When a (10-10) film of MgZrAl (about 14 Å thick (on the ordered crystal's own axes)) is calculated with PBEsol, the WF is 3.88 eV.